crystal & case & method & remark & interlayer E$_{bind}$ (per interface) [meV/Å^2] \\
\hline
WSe$_{2}$ multilayer of 6 layers in the AbA BcB CaC BcB AbA BcB stacking order & atomic planes listed from the bottom, A/B/C for anions and a/b/c for cations & DFT (LDA) & not checked against measurements; the LDA lacks long-range dispersion & 12.44 \\